{"formula": "Ni2Al3", "sg": "P-3m1", "case": "Nb migration by the vacancy mechanism, on Al's site, paired with a vacancy of Al, rich limits set by the pure elements or spontaneous vacancies, ignoring other compounds", "xc": "RPBE on r²SCAN geometries", "remark": "the same calculation in r2SCAN missed its lab check; a structure wasn't relaxed in its final electronic state; an upper bound; diffusion in real samples may be far faster", "E_a for diffusion, equilibrium c_v, Ni-rich [eV]": 2.28, "E_a for diffusion, equilibrium c_v, Al-rich [eV]": 3.27}
{"formula": "β-gallium sesquioxide", "sg": "C2/m", "case": "iron–zirconium complex (Fe(Ga)–Zr(Ga)), charge +1, spin 5/2, on the Ga site with 6 O at a mean 2.00 Å and the Ga site with 6 O at a mean 2.00 Å, about C1 symmetry, nucleus: Zr with 6 O at 2.01 to 2.17 Å, part of the defect, 3.13 Å from the atom with the most spin", "xc": "r²SCAN on HSE06 geometries", "site spin magnetisation (Voronoi-cell integration) [electrons]": 0.003}
{"formula": "polar orthorhombic (Pca21) Hf₀.₅Zr₀.₅O₂ with La on 6.25% of the cation sites and Ta on 6.25% of the cation sites", "case": "clamped to the polar phase's (001) plane at +2% biaxial strain, in its own lowest orientation, one quasi-random Hf14Zr14La2Ta2O64 cell", "xc": "HSE06 on r²SCAN+rVV10 geometries", "remark": "not checked against measurements", "highest occupied energy level vs. that of the ferroelectric Pca2_1 film, aligned on the anions [eV]": 0.01, "conduction band minimum relative to that of the polar Pca21 film (aligned at the anions) [eV]": 0.02}
{"formula": "clean alpha-Al₂O₃ (0001)", "case": "band of the Al-N stretch of N bonded to Al and two C (mixed with the motion of the slab's own bonds; symmetric N-C stretch of CH3 bonded to N; one mode per cell) at the reacting site after the step SiMe2(NMe2)2 → SiMe2(NMe2)* + NMe2*, 1.4 nm² cell", "xc": "PBEsol", "remark": "not checked against measurements; other bonds also changed, which the equation doesn't show; the product may have lower forms; less sure, as it couples to atoms that were held", "infrared intensity I_⊥ (per cell, field perpendicular to the surface plane) [km/mol]": 36}
{"formula": "amorphous oxide of In and Zn in the atomic ratio 2:1", "case": "In atom (bonded to 6 O; 3.61 Å from the defect) at an O vacancy with one H 2.8 Å away (charge -1; as H on metal; the missing O was bonded to 3 In; the metals nearest to the vacant site are In at 1.4 Å, Zn at 2.0 Å, Zn at 2.4 Å, In at 2.5 Å and Zn at 3.2 Å)", "xc": "r2SCAN", "remark": "such values missed their lab check, which had only other elements; a learned potential made the glass; the structure isn't a minimum in HSE06; it may ionize in a larger cell; metals trap two of the electrons, and in HSE06 such forms are almost never as stable as charge +1; the sign means little, as η is near 1", "indium-115 quadrupolar coupling C_Q [MHz]": 163, "η_Q": 0.95}
{"formula": "alpha-beryllium monoxide", "case": "beryllium-vacancy-assisted migration of beryllium-site lithium, path: the lowest for long-range travel within one plane, charge -3", "xc": "r2SCAN", "remark": "the pair may not be bound; a rival form or path lies close; not checked against measurements", "activation volume for migration (positive when the barrier increases with pressure) [Å^3]": -0.5, "slope of migration energy vs. tensile biaxial strain in the (001) plane [meV/%]": -5, "min. dE_m/dε over orientations (uniaxial stress ∥ [100], tensile ε > 0) [meV/%]": -59, "largest (most positive) strain coefficient of the migration energy among orientations, under uniaxial tension along [100] [meV/%]": 61}
{"formula": "an N dangling bond (backed by two Si) with added H near the interface of Si3N4 on Si(001)", "case": "3.3 Å into the amorphous Si3N4 from interface 2", "xc": "HSE06", "remark": "one site in one model; a lower structure may be missing; not checked against measurements", "energy of passivation with H₂ molecules as the source or sink of atoms (E_F midway between the Si VBM and CBM, negative if exothermic) [eV]": -1.71}
{"formula": "diantimony tritelluride", "case": "Te primary knock-on atom (PKA), tetradymite structure, bonded to 3 Sb, 140-atom cell at 0 K, at r2SCAN+rVV10's lattice, kicked along [0.93 -1 0.07 0.06], 19° from pointing at a bonded neighbour, on a line that passes 1.0 Å from the Sb atom 2.8 Å ahead, one trajectory after a recoil of 18.8 eV", "xc": "r2SCAN", "remark": "not checked against measurements", "highest potential energy of any trajectory frame, referenced to the ideal crystal [eV]": 11.28}
{"formula": "Rh(CH₂CHCH₂)₃* dissociation to Rh(CH₂CHCH₂)₂(CH₂CHCH)* + H* on NH/Rh(111) with 3.8 NH species/nm²", "case": "1.57 nm² cell", "xc": "harmonic transition-state theory on optB88-vdW//rev-vdW-DF2", "remark": "the same calculation in rev-vdW-DF2 missed its lab check on clean surfaces' barriers; may be too fast, as any rise to the separated fragments isn't counted", "log10 of the rate constant of the forward reaction in s⁻¹ at 200 °C": 4.0, "log10 of the rate constant of the forward reaction in s⁻¹ at 300 °C": 5.7}
{"formula": "alpha-quartz silicon(IV) oxide", "case": "arsenic–gallium complex (As(Si)–Ga(Si)), charge -1, spin 1/2, about C1 symmetry, nucleus: Si with 4 O at 1.60 to 1.63 Å, 2.96 Å from the atom with the most spin", "xc": "PBEsol on HSE06 geometries", "remark": "this charge is never the stable one", "site spin magnetisation (Voronoi-cell integration) [electrons]": 0.003}
{"formula": "(0001) face of beta-Si₃N₄ carrying 6.0 OH and 6.0 NH groups per square nanometer", "case": "etch step (*N)2(*NH)Si(OH) + HF(g) + NH3(g) → (*N)(*NH)SiF(OH) + *NH + NH3(g) (HF breaking the Si-N back bond (to *N), with NH3 as the proton's relay), 1.50 nm² cell", "xc": "r²SCAN+rVV10", "remark": "the saddle covers only a later part of the step; the surface is metastable, as it has a lower form", "ΔZPE (separated reactants → TS) [eV]": 0.11}
{"formula": "bare W(110)", "case": "intact adsorbed trimethyl(pyrrolidino)silane, coverage 0.88 per nm²", "xc": "r²SCAN on r²SCAN+rVV10 geometries", "work function Φ of the adsorbate/substrate system [eV]": 3.38}
{"formula": "diffusion of the interstitial C in bulk RuAl", "xc": "PBEsol", "remark": "the same calculation in r2SCAN missed its lab check", "migration barrier E_m [eV]": 1.73}
{"formula": "amorphous oxide of In and Zn in the atomic ratio 5:1", "case": "In atom (bonded to 5 O; 3.91 Å from the defect) at an O vacancy holding one H (charge -1; as H on metal; the missing O was bonded to 3 In; nearest metals In at 1.7 Å, In at 1.9 Å, In at 2.3 Å, Zn at 3.0 Å and In at 3.8 Å)", "xc": "HSE06 on r²SCAN geometries", "remark": "such values missed their lab check, which had only other elements; a learned potential made the glass; it may ionize in a larger cell; metals trap two of the electrons, and in HSE06 such forms are almost never as stable as charge +1", "indium-115 quadrupolar coupling C_Q [MHz]": 184}
{"formula": "rhombohedral lead zirconate titanate 50/50", "sg": "R3m", "case": "cobalt in an interstitial position", "xc": "HSE06", "remark": "a lower state may be missing; this method missed its lab check on levels", "zero-phonon line energy E_ZPL for capture of a hole by the defect with charge +1 [eV]": 2.46, "relaxation energy for hole capture in charge state +1 [eV]": 0.96, "mean phonon energy E_ph for capture of a hole by the +1 charge state [meV]": 49, "classical activation energy for non-radiative capture of a hole by the defect with charge +1 [eV]": 0.58, "free-to-bound emission peak (radiative hole capture, initial q = +1) [eV]": 1.50, "full width at half maximum of the emission band at room temperature for hole capture at charge +1 [eV]": 0.60}
{"formula": "a-SiOₓ (x = 1.5, Si₄₄O₆₆ model)", "case": "reaction Si-Si + HCl → Si-Cl + H-Si of one molecule with one Si-Si bond, at one 2.31 Å bond picked as typical, with the attacked Si bonded to 1 O and 3 Si, and the leaving Si to 3 O and 1 Si at angles of 105°, 111° and 116° to the bond, in the product", "xc": "r²SCAN+rVV10", "remark": "the glass is a bond-switching model", "Bader charge on the attacked Si atom [e]": 1.44, "partial charge (Bader) on the leaving Si [e]": 3.12, "Bader charge q of the Cl from the incoming molecule [e]": -0.74, "q_Bader(transferred H) [e]": -0.67}
{"formula": "carbon-doped InSb (F-43m) with a dopant concentration of 2.3×10²⁰ atoms/cm³ (1.56% of the antimony replaced)", "case": "periodic array of neutral dopants, at the undoped r2SCAN+rVV10 lattice, no spin-orbit coupling", "xc": "r2SCAN", "remark": "not checked against measurements", "doped-to-undoped band velocity ratio at the Fermi surface, corrected for supercell band folding": 0.98, "Bloch spectral weight of the unfolded band at the Fermi level E_F [%]": 97, "C band character at E_F [%]": 0.5, "contribution of the replaced host atom to the band at the Fermi surface before doping [%]": 1.2}
{"formula": "SF₆ on hydroxylated wurtzite ZnO(0001) (5.6 bridging OH/nm²)", "case": "coverage 0.92 per nm², intact", "xc": "ωB97M-V//r²SCAN+rVV10", "remark": "not checked against measurements; the slab has an unscreened polarization field", "binding energy to the surface (negative if bound) [eV]": -0.31}
{"formula": "Si(100)-(2×1) with every dimer capped by one NH₂ and one H, the NH₂ groups aligned on one side of the row", "case": "surface N atom (bonded to 2 H, and to Si of the adsorbate; donating an H bond to N; 1.3 Å above the adsorbate-free surface's top heavy atom) beside reacted Si2H6 (split into H5NSi (with NH2 from the slab, with no bond to the surface) and SiH3 (on Si)), coverage 0.85 per nm²", "xc": "r²SCAN+rVV10", "remark": "other products may be lower", "shortest N–H bond length [angstrom]": 1.01, "length of the longest nitrogen–hydrogen bond [angstrom]": 1.02, "bond length between surface N and adsorbate Si [angstrom]": 1.72, "H···A contact length of the donated hydrogen bond (A = N) [angstrom]": 2.14}
{"formula": "one Xe atom on free-standing monolayer 1H-MoS2 with a hole of one ring (three Mo and three S columns)", "xc": "HSE06-D3(BJ) on r²SCAN+rVV10 geometries", "remark": "r2SCAN+rVV10 missed its lab check on the few such cases measured; the empty sheet may be in a higher spin state", "physisorption binding energy E_b (negative for a bound state) [eV]": -0.740}
{"formula": "Hg on Al sites at the Σ9 (221)[11̄0] STGB in fcc Al", "case": "one Hg atom per 0.48 nm² of boundary, pulled along its normal at 0 K with the lateral lattice held, 80-site bicrystal 5.6 Å across at its narrowest with boundaries 14 Å apart, strain counted from the clean bicrystal's length, tension positive", "xc": "PBEsol", "normal traction at 18% strain [GPa]": 8.3, "normal traction at 19.5% strain [GPa]": 8.6}
{"formula": "CuAu-I Ga₀.₅Al₀.₅As", "case": "rhodium-for-aluminum substitution, an ordered alloy", "xc": "HSE06", "PL band width W(300 K) for electron capture by the 0 state [eV]": 0.23}
{"formula": "cubic ordered Mg₀.₇₅Cd₀.₂₅Te", "sg": "P4̄3m", "case": "yttrium-for-magnesium substitution, an ordered alloy", "xc": "DD-RSH-CAM", "remark": "the carriers may be the host's own; this method missed its lab check", "maximum stable charge state [e]": 1}
{"formula": "trigonal tantalum heminitride", "sg": "P3̄m1", "case": "free-standing (101̄0) slab, 0.71 nm thick,, 8 atomic layers, both faces Ta-terminated and cut 0.89 Å above the next Ta layer", "xc": "PBEsol on rescaled r²SCAN geometries", "remark": "functionals differ widely on its moments", "density of states at the Fermi level [states/(eV atom)]": 0.786}
{"formula": "monoclinic zirconium(IV) oxide", "case": "niobium–yttrium complex (Nb(Zr)–Y(Zr)), in its lowest form at each charge", "xc": "r2SCAN", "remark": "not checked against measurements", "V_rel (q = 0) [Å^3]": 2.3, "dE_f/dε for biaxial strain in the (001) plane, tension positive, q = 0 [meV/%]": -28, "strain coefficient of the formation energy for uniaxial stress along [100], tension positive, charge state q = 0 [meV/%]": -10}
{"formula": "sinoite (disilicon dinitride oxide)", "case": "aluminum–nitrogen complex (Al(Si)–N(O)), charge 0, spin 1, about C1 symmetry, nucleus: Al with 4 N at 1.78 to 1.88 Å, part of the defect, 1.88 Å from the atom with the most spin", "xc": "HSE06", "remark": "the isotropic part lacks core polarization", "isotropic component of the aluminum-27 hyperfine interaction [MHz]": -19.9, "²⁷Al anisotropic hyperfine constant b (A∥ = a + 2b) [MHz]": 1.14}
{"formula": "near-interface H_i at the GaN(0001)/pseudomorphic Al₀.₅Ga₀.₅N interface", "case": "5.1 Å into the GaN from interface 2, the N face, (000-1), of GaN against Al0.5Ga0.5N, bonded to 1 N at charge +1, bonded to 3 Ga at charge -1", "xc": "HSE06", "remark": "one site in one model; its depth differs with its charge; this method missed its lab check", "+1/-1 CTL relative to the GaN VBM [eV]": 2.93, "E_c − E(+1/-1), GaN [eV]": 0.28, "+1/-1 CTL relative to the Al₀.₅Ga₀.₅N VBM [eV]": 3.17, "E_c − E(+1/-1), Al₀.₅Ga₀.₅N [eV]": 0.98}
{"formula": "fluorinated (1̄11) facet of m-HfO₂ carrying 18.3 F per square nanometre", "case": "ligand transfer F* + SnCl4 → Cl* + SnFCl3, which hands Cl to a top Hf atom (originally bonded to 5 F and 3 O), 1.31 nm² cell", "xc": "HSE06-D3(BJ)//r²SCAN+rVV10", "remark": "r2SCAN+rVV10 missed its lab check on barriers; a higher saddle may lie on the way; a lower path may exist; the saddle may be that of another motion; the starting site has a lower form; the surface is metastable, as it has a lower form", "forward activation barrier starting from the adsorbed reactant [eV]": 0.70, "energy of the transition state relative to the isolated reactants [eV]": 0.01, "reverse barrier from the adsorbed products [eV]": 0.65}
{"formula": "Σ3 (112)[11̄0] symmetric tilt grain-boundary diffusion of the substitutional S–vacancy pair, vacancy on Rh sites, in CsCl-type RhAl", "xc": "RPBE", "remark": "not checked against measurements", "segregation energy relative to the same defect in bulk RhAl (negative = favourable) [eV]": -1.53}
{"formula": "an intermediate of the gas-phase addition VOCl3 + BCl3 → V(BCl2O)Cl4", "case": "singlet, with both the old and the new bonds", "xc": "PBE0-D3(BJ)//ωB97X-D3(BJ)", "remark": "not checked against measurements", "enthalpy minus the summed enthalpies of the isolated reactants, all at 298 K [kJ mol⁻¹]": 47.3}
{"formula": "Me-amd* + NH₃* → HMe-amd* + NH₂* on the Co(0001) surface", "case": "HMe-amd: N,N'-dimethylacetamidine, Me-amd: N,N'-dimethylacetamidinate", "xc": "harmonic transition-state theory on optB88-vdW//rev-vdW-DF2", "remark": "the same calculation in rev-vdW-DF2 missed its lab check on barriers", "common logarithm of the rate constant of the forward reaction in s⁻¹ per site, at 200 °C and unit coverages": 2.8, "common logarithm of the rate constant of the forward reaction in s⁻¹ per site, at 300 °C and unit coverages": 4.3, "common logarithm of the rate constant of the forward reaction in s⁻¹ per site, at 400 °C and unit coverages": 5.3, "log10 of the reverse rate constant in s⁻¹ at 300 °C, per site at unit coverages": 9.3}
{"formula": "hexagonal tantalum disilicide", "sg": "P6₂22", "case": "free-standing (101̄1) slab, 0.43 nm thick,, 11 atomic layers, both faces Si-terminated and cut 0.67 Å above the next Si layer", "xc": "PBEsol on rescaled r²SCAN geometries", "remark": "this method missed its lab check on elements' work functions", "workfunction ϕ [eV]": 4.97}